Calculated properties

compound	system	theory	remark	water coverage [H2O per nm²]
the (101) surface of rutile (P42/mnm) TiO2	with water at a chemical potential of -1.5 eV from a free molecule's energy at 0 K, lowest termination found	r²SCAN+rVV10	not checked against measurements	2.0
the (001) surface of polar orthorhombic (Pca21) ZrO2	polar axis c, with water at a chemical potential of -1.0 eV from a free molecule's energy at 0 K, lowest termination found, mean of both sides, with H⁺ taken off on the polarization's positive face and H⁺ added on its negative one	r²SCAN+rVV10	not checked against measurements	7.5
(-101) surface of m-phase (P21/c) Hf0.5Zr0.5O2	with water at a chemical potential of -1.0 eV from a free molecule's energy at 0 K, lowest termination found	r²SCAN+rVV10	not checked against measurements	8.6
surface of polar Pca21 HfO2 cut parallel to the (100) plane	polar axis c, with water at a chemical potential of -1.5 eV from a free molecule's energy at 0 K, lowest termination found	r²SCAN+rVV10	not checked against measurements	4.0
(0001) surface of α (corundum, R-3c) Al2O3	with water at a chemical potential of -1.5 eV from a free molecule's energy at 0 K, lowest termination found	r²SCAN+rVV10	not checked against measurements	5.1